First-principles data

At the SevenNet-0 (machine-learned potential) level, LiPbIrH6 (F-43m) shows a min. optical phonon freq. at Γ (imag. as negative) of 32.24 1/cm. At the HSEsol level, AgAu (P4/nmm, #129) (remark: doubtful: the k-mesh, or the interpolation on it, may be too coarse) shows an electronic density of states near the Fermi level (within about 0.2 eV) of 0.196 states/eV per atom and a mean Fermi speed of 14.11 10⁵ m/s. According to PET-MAD-S 1.6 (machine-learned potential), Sn₃Ge₅ (P4̄m2, #115) ((110) biaxial strain, ε = +0.75%) (remark: without LO-TO splitting) has a highest-frequency Γ mode without LO–TO splitting of 250 1/cm. According to DFT-PBEsol, HfO2 (Pca21) (-1% biaxial strain in the (100) plane) has a min. optical phonon freq. at Γ (imag. as negative) of 125.1 1/cm, an average lattice thermal conductivity at 300 K of 12.89 W/m-K and an average κ_L at 300 K (isotopically pure) of 12.94 W/m-K. Experiment gives unstrained HfO2 (monoclinic, P21/c) a thermal conductivity of 1.67 W/(m K) (311 K). At the MACE-MPA-0+D3(BJ) (machine-learned potential) level, In2Ga3P3As2 (R3m) (+1.5% biaxial strain in the (11-20) plane, other dimensions held) shows an E(ε) − E(0) of 5.421 meV atom⁻¹ and a mean in-plane stress σ_∥ (positive = tensile) of 2.381 GPa. At the DFT-PBEsol level, In₅N₄P (R3m, #160) (under 5 GPa) shows an electronic density of states near the Fermi level (within about 0.2 eV) of 0.061 states/eV per atom. At the DFT-HSE06 level, CrLuY₂O (P4/mmm, #123) (under 15 GPa) shows a min. optical phonon freq. at Γ (imag. as negative) of 109.6 1/cm. At the r2SCANh level, CdCu₂GeSe₃Te (Cm, #8) (uniaxially strained by -0.5% along [010]) shows a theoretical energy band gap of 0.7 eV. According to DFT-r2SCAN, BaSrI2Br2 (Pmn21) has a m_e* of 0.52 m₀. At the DFT-HSE06 level, CdPt₄Ba (F4̄3m, #216) (+2% biaxial strain parallel to (001), zero out-of-plane strain) shows a theoretical energy band gap of 0.0 eV. According to PET-OMat-S (machine-learned potential), Hg₅Be₂Te₇ (R3m, #160) has a K_0 of 36 GPa. According to DFT-r2SCAN, ZnMnIn₂F₆ (Fm3̄m, #225) ((110) biaxial strain, ε = +1%) has a highest spin moment of any atom of 4.432 Bohr magnetons, an E(ε) − E(0) of 0.865 meV atom⁻¹ and a mean in-plane stress σ_∥ (positive = tensile) of 0.953 GPa. At the PBE0-1/3 level, AsPO₂F₆ (P1̄, #2) shows a theoretical lowest direct bandgap of 8.948 eV. At the DFT-PBEsol level, Ir₅Fe (Cmmm, #65) shows a K_0 of 318 GPa. At the r2SCAN+SOC level, Cu10SnGe (C2/m) shows an electronic density of states near the Fermi level (within about 0.4 eV) of 0.277 states/eV per atom and a Cu₅Ge–Cu₅Sn mixing energy (Cmmm endmembers as reference) of 7.094 meV atom⁻¹. According to MS2, AgCu2Br4 (I-4) (remark: doubtful: it includes the strain energy of another functional's geometry) has an E_form of -0.3 eV/atom. According to PET-MAD-S 1.6 (machine-learned potential), SrGa3Si (I4mm) has a C11 of 58.12 GPa, a C12 of 67.89 GPa, a C13 of 34.48 GPa, a C33 of 92.62 GPa and a C44 of 32.90 GPa. According to LAK, Hf3ZrC4 (Pm-3m) has an electronic density of states near the Fermi level (within about 0.2 eV) of 0.095 states/eV per atom. At the DFT-r2SCAN level, Te₄O₄SeS₃ (Cm, #8) shows a theoretical energy band gap of 1.7 eV. According to MACE-MPA-0 (machine-learned potential), BaSrHf3Se8 (Cm) (on the lattice of BaSrHf3S8) (remark: without LO-TO splitting) has a highest-frequency Γ mode without LO–TO splitting of 236 1/cm. At the TPSS level, Ti3W3Ge2Si (P-62m) shows an E_form of -0.4 eV/atom. According to DFT-r2SCAN, ZrCaN₂ (R3̄m, #166) (under 4 GPa) has a cell length a of 3.291 Å, a lattice parameter c of 16.69 Å, a density of 5.071 g cm⁻³, an average nearest-neighbour interatomic distance of 2.303 Å, a minimum first-shell coordination distance d_min of N of 2.247 Å and a maximum first-shell N–neighbour separation r_max of 2.473 Å. At the LAK level, CoMn₅ (P6̄2m, #189) shows an electronic density of states near the Fermi level (within about 0.2 eV) of 1.173 states/eV per atom. According to BLYP, Cu₂BeGeSe₄ (I4̄2m, #121) has an E_form of -0.4 eV/atom. According to DFT (LDA), VZnBr4 (C2/m) (remark: not the ground state) has an average volume per atom of 24 Å^3/atom. According to DFT-r2SCAN, PbCO2Cl (C2/m) (remark: without LO-TO splitting) has a highest-frequency Γ mode without LO–TO splitting of 1651 1/cm. At the DFT-r2SCAN level, HfTiInN (P-3m1) shows an electronic density of states near the Fermi level (within about 0.2 eV) of 0.412 states/eV per atom. At the DFT-r2SCAN level, NbYSe₄ (I4₁/a, #88) (remark: without LO-TO splitting) shows a highest-frequency Γ mode without LO–TO splitting of 298 1/cm. At the DFT-HSE06 level, Li4HgSb2 (R-3m) shows a theoretical lowest direct bandgap of 1.493 eV. At the DFT-PBEsol level, CaGeIn₄O₈ (R3m, #160) shows a theoretical lowest direct bandgap of 1.673 eV. According to HSE03, PbGaTi₄ (P6̄m2, #187) has an average volume per atom of 17 Å^3/atom. At the rev-vdW-DF2 level, MgGeAs2 (I-42d) shows a theoretical lowest direct bandgap of 0.679 eV.